At the rev-vdW-DF2 level, the band of the O-H stretch of OH bonded to Hf (the lower in wavenumber of 2 such; one mode per cell) at the reacting site after the step Hf-O-H* + SiMe3(NMe2) → Hf-O-SiMe3* + HNMe2 (earlier: HfCl4 binds at O-H and loses Cl as HCl, then H2O replaces the grafted group's Cl with OH, releasing HCl (three times)) on Q³ α-cristobalite SiO2(101) surface (4.9 SiOH nm⁻²) (in-plane cell area of 1.6 nm²) (remark: another conformer than in r2SCAN+rVV10; the product may have lower forms) shows an avg. bond length (stretching bonds) of 0.972 Å.